We ran r²SCAN-D4//PBE0-D3(BJ) on the gas-phase reaction GaH2(NCO) → GaH2 + NCO (remark: not checked against measurements) and found that its bond dissociation enthalpy at 298 K is 430.4 kJ/mol.
When the gas-phase reaction Hf(NMe2)3(OEt) → Hf(NMe2)2(OEt) + NMe2 is calculated with r²SCAN-D4//PBE0-D3(BJ) (remark: not checked against measurements), the bond dissociation enthalpy at 298 K is 361.6 kJ/mol.
We ran ωB97M-V//PBE0-D3(BJ) on the gas-phase reaction Sn(CF3)Cl3 → SnCl3 + CF3 and found that its bond dissociation enthalpy at 298 K is 240.5 kJ/mol, its Gibbs energy of reaction at 298 K and 1 bar is 187 kJ/mol, its Gibbs energy of reaction at 500 K and 1 bar is 148 kJ/mol and its Gibbs energy of reaction at 700 K and 1 bar is 110 kJ/mol.
When the gas-phase reaction ZnCl(SH) → ZnCl + SH is calculated with r²SCAN-D4//PBE0-D3(BJ) (remark: not checked against measurements), the bond dissociation enthalpy at 298 K is 342.4 kJ/mol.
We ran ωB97M(2)//PBE0-D3(BJ) on the gas-phase reaction SnMe(NH2)3 → SnMe(NH2)2 + NH2 (remark: not checked against measurements) and found that its bond dissociation enthalpy at 298 K is 319.3 kJ/mol.
When the gas-phase reaction Ag(hfac)(PMe3) → Ag(hfac) + PMe3 (hfac: hexafluoroacetylacetonato) is calculated with ωB97M(2)//PBE0-D3(BJ) (remark: not checked against measurements), the bond dissociation enthalpy at 298 K is 171.4 kJ/mol.
We ran CCSD(T)//PBE0-D3(BJ) on the gas-phase reaction BMe2(NHiPr) → BMe2 + NHiPr (remark: not checked against measurements) and found that its bond dissociation enthalpy at 298 K is 549.4 kJ/mol.
We ran CCSD(T)//PBE0-D3(BJ) on the gas-phase reaction PbI2 → PbI + I (remark: spin-orbit coupling is treated only roughly) and found that its bond dissociation enthalpy at 298 K is 214.3 kJ/mol.
We ran r²SCAN-D4//PBE0-D3(BJ) on the gas-phase reaction AsMe2(NiPr2) → AsMe2 + NiPr2 (remark: not checked against measurements) and found that its bond dissociation enthalpy at 298 K is 201.8 kJ/mol.
We ran PBE0-D3(BJ) on the gas-phase reaction GaH3(thf) → GaH3 + THF (thf: tetrahydrofuran) (remark: this method missed its lab check) and found that its bond dissociation enthalpy at 298 K is 66.1 kJ/mol and its reaction entropy at 298 K and 1 bar is 130 J/(mol K).
When the gas-phase reaction TiCp2(OtBu)2 → TiCp2(OtBu) + OtBu is calculated with ωB97M(2)//PBE0-D3(BJ) (remark: not checked against measurements), the bond dissociation enthalpy at 298 K is 283.4 kJ/mol.
We ran ωB97M-V//PBE0-D3(BJ) on the gas-phase reaction AlH2(nPr) → AlH2 + nPr (remark: not checked against measurements) and found that its bond dissociation enthalpy at 298 K is 331.9 kJ/mol, its Gibbs energy of reaction at 298 K and 1 bar is 283 kJ/mol, its Gibbs energy of reaction at 500 K and 1 bar is 249 kJ/mol and its Gibbs energy of reaction at 700 K and 1 bar is 216 kJ/mol.
We ran PBE0-D3(BJ) on the gas-phase reaction Zn(OH)2 → Zn(OH) + OH (remark: not checked against measurements) and found that its bond dissociation enthalpy at 298 K is 395.6 kJ/mol and its reaction entropy at 298 K and 1 bar is 145 J/(mol K).
We ran r²SCAN-D4//PBE0-D3(BJ) on the gas-phase reaction La(OtBu)3 → La(OtBu)2 + OtBu (remark: not checked against measurements) and found that its bond dissociation enthalpy at 298 K is 432.1 kJ/mol.
We ran ωB97M-V//PBE0-D3(BJ) on the gas-phase reaction BF2Cl → BFCl + F (remark: not checked against measurements) and found that its bond dissociation enthalpy at 298 K is 706.6 kJ/mol, its Gibbs energy of reaction at 298 K and 1 bar is 663 kJ/mol, its Gibbs energy of reaction at 500 K and 1 bar is 632 kJ/mol and its Gibbs energy of reaction at 700 K and 1 bar is 602 kJ/mol.
We ran ωB97M-V//PBE0-D3(BJ) on the gas-phase reaction InCl3(py) → InCl3 + pyridine (py: pyridine) (remark: this method missed its lab check) and found that its bond dissociation enthalpy at 298 K is 135.9 kJ/mol, its Gibbs energy of reaction at 298 K and 1 bar is 91 kJ/mol, its Gibbs energy of reaction at 500 K and 1 bar is 57 kJ/mol and its Gibbs energy of reaction at 700 K and 1 bar is 25 kJ/mol.
When the gas-phase reaction Al(hmds)3 → Al(hmds)2 + hmds (hmds: bis(trimethylsilyl)amido) is calculated with r²SCAN-D4//PBE0-D3(BJ) (remark: not checked against measurements), the bond dissociation enthalpy at 298 K is 437.1 kJ/mol.
We ran ωB97M-V//PBE0-D3(BJ) on the gas-phase reaction Ga(OEt) → Ga + OEt (remark: not checked against measurements) and found that its bond dissociation enthalpy at 298 K is 388.9 kJ/mol, its Gibbs energy of reaction at 298 K and 1 bar is 352 kJ/mol, its Gibbs energy of reaction at 500 K and 1 bar is 324 kJ/mol and its Gibbs energy of reaction at 700 K and 1 bar is 295 kJ/mol.
When the gas-phase reaction CoCl2(tmeda) → CoCl(tmeda) + Cl (tmeda: tetramethylethylenediamine) is calculated with PBE0-D3(BJ), the bond dissociation enthalpy at 298 K is 423.4 kJ/mol and the reaction entropy at 298 K and 1 bar is 141 J/(mol K).
We ran r²SCAN-D4//PBE0-D3(BJ) on the gas-phase reaction Nb(iBu)Cl4 → NbCl4 + iBu (remark: not checked against measurements) and found that its bond dissociation enthalpy at 298 K is 151.4 kJ/mol.
When the gas-phase reaction SiCl3Br → SiCl3 + Br is calculated with r²SCAN-D4//PBE0-D3(BJ), the bond dissociation enthalpy at 298 K is 368.6 kJ/mol.
When the gas-phase reaction Sc(iBu)3 → Sc(iBu)2 + iBu is calculated with CCSD(T)//PBE0-D3(BJ) (remark: not checked against measurements), the bond dissociation enthalpy at 298 K is 313.7 kJ/mol.
We ran r²SCAN-D4//PBE0-D3(BJ) on the gas-phase reaction WCl5(OH) → WCl4(OH) + Cl and found that its bond dissociation enthalpy at 298 K is 238.5 kJ/mol.
We ran PBE0-D3(BJ) on the gas-phase reaction GeMe3(OPh) → GeMe3 + OPh (remark: not checked against measurements) and found that its bond dissociation enthalpy at 298 K is 315.7 kJ/mol and its reaction entropy at 298 K and 1 bar is 182 J/(mol K).
We ran CCSD(T)//PBE0-D3(BJ) on the gas-phase reaction BF3(PH3) → BF3 + PH3 (remark: a ligand is only loosely held) and found that its bond dissociation enthalpy at 298 K is 7.4 kJ/mol.
We ran ωB97M(2)//PBE0-D3(BJ) on the gas-phase reaction Ga(iPr)3 → Ga(iPr)2 + iPr (remark: not checked against measurements) and found that its bond dissociation enthalpy at 298 K is 278.1 kJ/mol.
When the gas-phase reaction WCl5(SMe2) → WCl5 + Me2S is calculated with CCSD(T)//PBE0-D3(BJ) (remark: spin-orbit coupling is treated only roughly), the bond dissociation enthalpy at 298 K is 94.0 kJ/mol.
When the gas-phase reaction Ca(EtCp)2 → Ca(EtCp) + EtCp is calculated with r²SCAN-D4//PBE0-D3(BJ) (remark: not checked against measurements), the bond dissociation enthalpy at 298 K is 372.2 kJ/mol.
We ran r²SCAN-D4//PBE0-D3(BJ) on the gas-phase reaction As(NMe2) → As + NMe2 (remark: not checked against measurements; a ground state's spin is unsure) and found that its bond dissociation enthalpy at 298 K is 203.3 kJ/mol.
When the gas-phase reaction PBr → P + Br is calculated with ωB97M(2)//PBE0-D3(BJ), the bond dissociation enthalpy at 298 K is 260.4 kJ/mol.
We ran ωB97M-V//PBE0-D3(BJ) on the gas-phase reaction AlMe(NMe2)2 → AlMe(NMe2) + NMe2 (remark: not checked against measurements) and found that its bond dissociation enthalpy at 298 K is 391.1 kJ/mol, its Gibbs energy of reaction at 298 K and 1 bar is 336 kJ/mol, its Gibbs energy of reaction at 500 K and 1 bar is 297 kJ/mol and its Gibbs energy of reaction at 700 K and 1 bar is 260 kJ/mol.
When the gas-phase reaction VBr3 → VBr2 + Br is calculated with ωB97M(2)//PBE0-D3(BJ) (remark: the program warned about an electronic state), the bond dissociation enthalpy at 298 K is 283.6 kJ/mol.